DFT results

| Crystal | Space group | System | Functional | Remark | γ_surf [J/m^2] |
|---|---|---|---|---|---|
| BaGd2O4 | Pnma | (100) surface | DFT (r2SCAN) | - | 0.9 |
| Ca2ScOsO6 | P2_1/c | (11-3) surface | DFT (r2SCAN) | - | 1.6 |
| PdZnP2 | Pca2_1 | (205) surface | DFT (r2SCAN) | perhaps lowered by a distortion | 0.8 |
| MnCo2B | Amm2 | (013) surface | DFT (r2SCAN) | - | 1.9 |
| Mn3Rh3Si2B | P-62m | (10-11) surface | DFT (r2SCAN) | - | 2.0 |
| CaAuBi | P63/mmc | (10-11) surface | r²SCAN+rVV10 | perhaps lowered by a distortion | 0.6 |
| VCr2C | Cmcm | (130) surface, no spin | DFT (r2SCAN) | - | 3.1 |
| Sc2Co3Si | P6_3/mmc | (10-11) surface, no spin | DFT-PBEsol | - | 2.3 |
| BiFeO3 | P6_3cm | (21-30) surface | r²SCAN+rVV10 | perhaps lowered by a distortion | 0.6 |
| ilmenite-type AgBiO3 | - | (0001) surface | r²SCAN+rVV10 | - | 0.4 |
| Ta2AsTe2 | R-3m | (0001) surface | DFT-PBEsol | - | 0.0 |
| CdTeO2F2 | Cmcm | (011) surface | DFT (r2SCAN) | - | 0.5 |